DFT results

## Ru(0001)-(1×1)-H with H in all fcc hollows, surface Ru atom (bonded to 2 H and 9 Ru; level with the adsorbate-free surface's top heavy atom) beside intact adsorbed CF2, surface concentration Γ = 0.99 nm⁻²
RPBE ΔSCF on r2SCAN+rVV10 geometries results
remark: its lab check passed, but had no case like this; at best metastable, as a reacted form is lower; a bond of the surface opens
Ru 3d5/2 BE (vs. E$_F$, one-point calibration to experiment): 279.75 eV
Ru 3d5/2 CLS relative to the substrate component: -0.25 eV